DFT results

PET-OMat-S (machine-learned potential) gives monoclinic Ag2 Au4 Cd2 Sn1 (C2/m) (remark: doubtful: the cell and its end members may not have kept one structure) a ΔE_mix vs. C2/m Au₄Ag₂Cd₃ and C2/m Au₄Ag₂Sn₃ of 4.545 meV atom⁻¹.